Computed values

| formula | symmetry | theory | formation energy per atom [eV/atom] |
|---|---|---|---|
| PdPtRhW | P4mm | PET-OMat-S (machine-learned potential) | -0.21 |